First-principles data

When a neutral vacancy on the Ga sublattice (VGa) (site 3 of 3) in HfRh4Ga3 (space group P4/mmm, no. 123) (32-atom cell, μ_i = μ_i(pure element)) is calculated with r2SCAN-L (remark: doubtful: it includes the strain energy of another functional's geometry), the energy of formation is 1.07 eV.
When a neutral Zn-on-Ge antisite in Cu2ZnGeS2Te2 (space group Fmm2) (32-atom cell, from the pure elements) is calculated with r2SCAN, the energy of formation is -0.90 eV.
We ran PBEsol on the neutral O interstitial (O_i) in Cs2KCdF6 (space group C2/m, no. 12) (30-atom cell, μ_i = μ_i(pure element)) and found that its energy of formation is 1.86 eV.
When a neutral vacancy on the Cu sublattice (VCu) (9-fold site) in La3Cu3Al (space group P2_1/m, no. 11) (28-atom cell, μ_i = μ_i(pure element)) is calculated with r2SCAN, the energy of formation is 0.75 eV.
We ran optB88-vdW on a neutral vacancy on the Ti sublattice (v_Ti) (site 2 of 2) in Ti3VC3 (space group Cmcm, no. 63) (28-atom cell, μ_i = μ_i(pure element)) (remark: doubtful: it includes the strain energy of another functional's geometry) and found that its energy of formation is 6.68 eV.
We ran SG4 on a neutral vacancy on the Sn sublattice (VSn) (site 4 of 6) in Sn3Ge3Si (space group Cm, no. 8) (42-atom cell, μ_i = μ_i(pure element)) (remark: doubtful: it includes the strain energy of another functional's geometry) and found that its energy of formation is 1.48 eV.
We ran PBEsol on a neutral Ni antisite on the Co site (NiCo) in MoCoNi2Si5 (space group I-4m2, no. 119) (45-atom cell, μ_i = μ_i(pure element)) and found that its energy of formation is 0.33 eV.
When a neutral Ti antisite on the Pt site (TiPt) in Ti3Pt2NiSi3 (space group Imm2, no. 44) (36-atom cell, μ_i = μ_i(pure element)) is calculated with HSE06 (remark: doubtful: it includes the strain energy of another functional's geometry), the energy of formation is 4.96 eV.
We ran PBEsol on a neutral vacancy on the Se sublattice (VSe) (site 4 of 7) in CdZn6Se7 (space group R3m, no. 160) (42-atom cell, μ_i = μ_i(pure element)) and found that its energy of formation is 3.40 eV.
When a neutral vacancy on the Au sublattice (VAu) (site 1 of 7) in PdAu14In (space group Amm2, no. 38) (32-atom cell, μ_i = μ_i(pure element)) is calculated with HSE06 (remark: doubtful: it includes the strain energy of another functional's geometry), the energy of formation is 0.52 eV.
We ran r2SCAN on a neutral Te antisite on the Se site (TeSe) (site 2 of 4) in a sheet of Hf2PtSe4Te2 (27-atom cell, μ_i = μ_i(pure element)) and found that its energy of formation is 0.72 eV.
When a neutral vacancy on the Ge sublattice (VGe) in Ag2SnGeBr6 (space group R3, no. 146) (40-atom cell, μ_i = μ_i(pure element)) is calculated with HSE06 (remark: doubtful: it includes the strain energy of another functional's geometry), the energy of formation is 1.12 eV.
We ran SevenNet-0 (machine-learned potential) on a neutral vanadium antisite on the Li site in LiVN2 (space group I-42d, no. 122) (40-atom cell, μ_i = μ_i(pure element)) and found that its energy of formation is 0.14 eV.
When a neutral vacancy on the As sublattice (VAs) (site 3 of 4) in In3Ga3As4Sb2 (space group Pm, no. 6) (24-atom cell, μ_i = μ_i(pure element)) is calculated with MACE-MPA-0+D3(BJ) (machine-learned potential), the energy of formation is 1.24 eV.
We ran SevenNet-0 (machine-learned potential) on a neutral S-on-Te antisite in Hf3S3Se2Te (space group P3m1) (36-atom cell, from the pure elements) (remark: doubtful: it includes the strain energy of another functional's geometry) and found that its energy of formation is -1.20 eV.
We ran PET-OMat-S (machine-learned potential) on a neutral vacancy on the Mg sublattice (VMg) (site 1 of 3) in Mg3Cd3Se4Te2 (space group P1, no. 1) (24-atom cell, μ_i = μ_i(pure element)) and found that its energy of formation is 4.21 eV.
We ran PBEsol on a neutral vacancy on the Cu sublattice (VCu) (site 3 of 3) in CoNi3Cu4 (space group Cmm2, no. 35) (32-atom cell, μ_i = μ_i(pure element)) and found that its energy of formation is 1.61 eV.
When a neutral vacancy on the Zr sublattice (VZr) (site 2 of 2) in ScZr4Se8 (space group R-3m, no. 166) (26-atom cell, μ_i = μ_i(pure element)) is calculated with HSE06 (remark: doubtful: it includes the strain energy of another functional's geometry), the energy of formation is 4.64 eV.
When a neutral Zn antisite on the Pd site (ZnPd) in Mg3PtPd2Zn3 (space group P-62m, no. 189) (27-atom cell, μ_i = μ_i(pure element)) is calculated with HSE06 (remark: doubtful: it includes the strain energy of another functional's geometry), the energy of formation is 1.45 eV.
When a neutral vacancy on the Se sublattice (VSe) (next to 4 Zn) in Cd3Zn5S5Se3 (space group P1, no. 1) (32-atom cell, μ_i = μ_i(pure element)) is calculated with rev-vdW-DF2 (remark: doubtful: it includes the strain energy of another functional's geometry), the energy of formation is 3.47 eV.
When a neutral vacancy on the S sublattice (VS) (next to 1 Ni) in a sheet of NiTa2S6 (27-atom cell, μ_i = μ_i(pure element)) is calculated with SOGGA (remark: doubtful: it includes the strain energy of another functional's geometry), the energy of formation is 2.55 eV.
We ran HSE06 on a neutral vacancy on the Ga sublattice (VGa) (site 2 of 2) in ordered Mg2.5Zn0.5Ga2 (space group P4/mmm, no. 123) (40-atom cell, μ_i = μ_i(pure element)) (remark: doubtful: it includes the strain energy of another functional's geometry) and found that its energy of formation is 0.18 eV.
When the neutral H interstitial (H_i) in BaSrCaFeO6 (space group F-43m, no. 216) (30-atom cell, μ_i = μ_i(pure element)) is calculated with PBEsol, the energy of formation is -1.90 eV.
When a neutral Ag-on-La antisite in La2Ag3InAl4 (space group P-4m2) (30-atom cell, from the pure elements) is calculated with PET-OMAD-S (machine-learned potential), the energy of formation is 2.95 eV.
We ran r2SCAN on a neutral vacancy on the Hf sublattice (VHf) (site 1 of 3) in Hf5ZrC2N4 (space group P-3m1, no. 164) (36-atom cell, μ_i = μ_i(pure element)) and found that its energy of formation is 2.06 eV.
When a neutral Sc antisite on the Y site (ScY) (site 3 of 4) in YScN2 (space group Pmm2, no. 25) (32-atom cell, μ_i = μ_i(pure element)) is calculated with mBEEF (remark: doubtful: it includes the strain energy of another functional's geometry), the energy of formation is -0.32 eV.
When a neutral Gd vacancy in GdCu2O4 (space group I41/a) (28-atom cell, from the pure elements) is calculated with r2SCAN, the energy of formation is 11.32 eV.
We ran r2SCAN+D3(BJ) on a neutral Se antisite on the Ta site (SeTa) in TaNb2WSe8 (space group Pmm2, no. 25) (48-atom cell, μ_i = μ_i(pure element)) and found that its energy of formation is 3.68 eV.
We ran HSE06 on a neutral vacancy on the Au sublattice (VAu) (8-fold site) in Y4Au3Zn (space group P4/mmm, no. 123) (32-atom cell, μ_i = μ_i(pure element)) (remark: doubtful: it includes the strain energy of another functional's geometry) and found that its energy of formation is 2.05 eV.
When a neutral Sb antisite on the As site (SbAs) (site 1 of 2) in Ga4PAs2Sb (space group Pm, no. 6) (32-atom cell, μ_i = μ_i(pure element)) is calculated with r2SCAN, the energy of formation is 0.62 eV.
We ran rev-vdW-DF2 on a neutral Sc antisite on the La site (ScLa) in LaScGa2 (space group Fm-3m, no. 225) (32-atom cell, μ_i = μ_i(pure element)) (remark: doubtful: it includes the strain energy of another functional's geometry) and found that its energy of formation is 0.10 eV.
When a neutral Al antisite on the Ni site (AlNi) in Ni2Cu3Al3 (space group P-62m, no. 189) (24-atom cell, μ_i = μ_i(pure element)) is calculated with SevenNet-0 (machine-learned potential), the energy of formation is 1.16 eV.